First-principles data

Q: What does r2SCAN give for C substituting for B in YB6 (space group Pm-3m) (16.7% C)?
A: The ⟨d⟩ from the doped site to its 5 NNs is 1.640 angstrom and the volumetric strain based on volume per atom is -3.275 %.